First-principles data

When intermetallic NiSn [Pnma] is calculated with PBEsol, the lattice parameter a is 5.898 Å, the lattice parameter b is 3.795 Å, the lattice parameter c is 5.786 Å, the mass density is 9.100 g cm⁻³, the mean nearest-neighbor separation is 2.523 Å and the minimum first-shell distance around Sn is 2.523 Å.
We ran PBEsol on Ga$_{3}$AlN$_{2}$P$_{2}$ [Cmm2] and found that its bulk modulus K is 119 GPa.
We ran PBE on HfGeO$_{4}$ [I4$_{1}$md] (same cell size and shape as HfSnO$_{4}$) and found that its calculated direct gap E$_{g}$,dir is 1.007 eV.
We ran MACE-MPA-0 (machine-learned potential) on ordered Hg$_{0.5}$Zn$_{0.5}$S [P3m1] (at 1 GPa) (remark: without LO-TO splitting) and found that its ω$_{max}$(Γ) is 309 cm⁻¹.
We ran LDA on intermetallic PdNiZn$_{2}$ [P4/mmm] and found that its density of states within about 0.2 eV of the Fermi energy is 0.424 states/eV per atom and its average v$_{F}$ is 5.734 10⁵ m/s.
When Mo$_{3}$Fe$_{3}$Ga$_{2}$C$_{2}$ (molybdenum iron gallium carbide) [P$\bar{4}$m2] is calculated with RPBE, the density of states within about 0.2 eV of the Fermi energy is 0.815 states/eV per atom, the spin polarization near the Fermi level is -27.38 % and the largest atomic spin magnetic moment is 1.924 μB.
We ran PBE on W$_{2}$CrOsO$_{12}$ (tungsten chromium osmium oxide) [Imm2] (remark: doubtful: it includes the strain energy of another functional's geometry) and found that its E$_{form}$ is -1.64 eV atom⁻¹.
We ran PBE on Sr2RhO2S2 [Imm2] (+0.75% uniaxial strain along [001]) and found that its density of states within about 0.2 eV of the Fermi energy is 0.438 states/eV per atom, its spin polarization near the Fermi level is -54.48 %, its largest atomic spin magnetic moment is 0.386 μB, its E$_{strained}$ − E$_{unstrained}$ is 0.341 meV/atom and its uniaxial tensile stress (negative in compression) is 0.914 GPa.
When Sr$_{3}$Hf$_{2}$TiO$_{9}$ (strontium hafnium titanium oxide) [P4/mmm] is calculated with SCAN (remark: doubtful), the harmonic mean of the directional hole effective masses is 1.287 m0.
We ran rev-vdW-DF2 on ScBN2 [P-6m2] and found that its density of states within about 0.2 eV of the Fermi energy is 0.457 states/eV per atom and its average v$_{F}$ is 1.774 10⁵ m/s.
We ran SevenNet-l3i5 (machine-learned potential) on intermetallic RhCoPt$_{2}$ [C2/m] (-2% strain applied along the [001] axis) and found that its E$_{strained}$ − E$_{unstrained}$ is 3.501 meV/atom and its uniaxial tensile stress (negative in compression) is -3.799 GPa.
We ran PET-OMat-S (machine-learned potential) on CrTiNbN$_{3}$ (chromium titanium niobium nitride) [P3m1] ((0001) biaxial strain, ε = -3%) and found that its E$_{strained}$ − E$_{unstrained}$ is 21.78 meV/atom and its average in-plane stress (σ$_{xx}$ + σ$_{yy}$)/2 (tensile > 0) is -11.87 GPa.
We ran PBE on ordered Hf$_{0.5}$Ti$_{0.5}$N [P4/mmm] (-0.8% strain applied along the [110] axis) (remark: without LO-TO splitting) and found that its ω$_{max}$(Γ) is 569 cm⁻¹.
We ran PET-OMAD-S (machine-learned potential) on Sr$_{2}$BN$_{2}$Cl [R$\bar{3}$m] (remark: without LO-TO splitting) and found that its ω$_{max}$(Γ) is 1728 cm⁻¹.
We ran GFN1-xTB (tight binding) on In$_{5}$Al$_{3}$P$_{7}$As [Cm] ((001) biaxial strain, ε = -1.5%) and found that its V/N is 24.1 Å3/atom.
When Ni3Cu3Sn2 [Pm] is calculated with LDA, the density of states within about 0.2 eV of the Fermi energy is 0.455 states/eV per atom.
We ran PBEsol on WO3 [Pm-3m] (-3% uniaxial strain along [001]) (remark: without LO-TO splitting) and found that its ω$_{max}$(Γ) is 718 cm⁻¹.
When intermetallic HfVW [Imma] is calculated with PET-OMat-S (machine-learned potential), the bulk modulus K is 171 GPa.
We ran PBEsol on ZnGeN2 [P-6m2] (on the lattice of ZnSiN2) (remark: doubtful) and found that its density of states within about 0.2 eV of the Fermi energy is 0.146 states/eV per atom.
We ran LDA on InAgO (indium silver oxide) [Cmme] and found that its E$_{form}$ is -0.43 eV atom⁻¹.
When InNaO (indium sodium oxide) [P4/mmm] ((001) biaxial strain, ε = +1%) is calculated with PBE, the density of states within about 0.2 eV of the Fermi energy is 0.215 states/eV per atom and the average v$_{F}$ is 5.847 10⁵ m/s.
We ran Tersoff (force field) on Si$_{7}$C [P$\bar{4}$3m] ((001) biaxial strain, ε = -4.5%) and found that its E$_{strained}$ − E$_{unstrained}$ is 40.98 meV/atom and its average in-plane stress (σ$_{xx}$ + σ$_{yy}$)/2 (tensile > 0) is -8.795 GPa.
We ran PBE on ordered InP$_{0.5}$Sb$_{0.5}$ [P$\bar{4}$m2] (remark: doubtful) and found that its arithmetic mean of the Voigt and Reuss shear moduli is 22.16 GPa, its E$_{Hill}$ is 57.26 GPa, its elastic tensor component C$_{11}$ is 77.14 GPa, its elastic tensor component C$_{12}$ is 25.47 GPa, its elastic tensor component C$_{13}$ is 34.82 GPa and its elastic tensor component C$_{33}$ is 68.34 GPa.
When CsCl-type IrAl is calculated with PBE, the bulk modulus K is 230 GPa.
We ran PBE on TmCrSb2Bi [Pbcm] (remark: 4f levels left out) and found that its calculated band gap on the k-point mesh, which may exceed the true gap (0 if below 0.1 eV) is 0.00 eV.
We ran WC on InSc$_{5}$N$_{6}$ (indium scandium nitride) [Cm] and found that its harmonic mean of the directional hole effective masses is 0.412 m0.
We ran PET-OMat-S (machine-learned potential) on 24R-SiC [R3m] (+1.5% shear strain between [1-100] and [0001]) and found that its E$_{strained}$ − E$_{unstrained}$ is 1.179 meV/atom and its tangential stress is 2.392 GPa.
We ran PBEsol on rocksalt AgCl [Fm$\bar{3}$m] (+1.5% [001]/[110] shear strain) and found that its wavenumber of the lowest-lying optical phonon at the Brillouin zone centre (negative if imaginary) is 114.8 cm⁻¹, its ⟨ε$_{∞}$⟩ is 5.471 and its isotropically averaged refractive index n(λ → ∞) is 2.339. As measured, unstrained AgCl (Fm-3m) has an electronic permittivity of 4 (square of refractive index). As measured, unstrained AgCl (chlorargyrite, Fm-3m) has a refractive index of 2.071 (at 589 nm).
When InFeO3 [R3c] (spins alternating (0001) planes) is calculated with LDA (remark: doubtful), the largest atomic spin magnetic moment is 3.364 μB and the ΔE relative to the FM-initialized calculation is 31.64 meV per Fe atom.
We ran PBEsol on Nb$_{6}$WC$_{2}$N$_{5}$ [P3m1] ((0001) biaxial strain, ε = +0.5%) and found that its perpendicular strain ε$_{⊥}$ along the (0001) normal is -0.192 %.
When NaLiTa$_{2}$O$_{4}$ (sodium lithium tantalum oxide) [P$\bar{3}$m1] (+1.6% biaxial strain parallel to (0001), zero out-of-plane strain) is calculated with HSE06@PBE, the calculated direct gap E$_{g}$,dir is 2.033 eV.
When BaCaHf$_{2}$O$_{6}$ (barium calcium hafnium oxide) [P4/mmm] is calculated with PBE, the mass density is 7.320 g cm⁻³ and the lattice parameter a is 4.151 Å.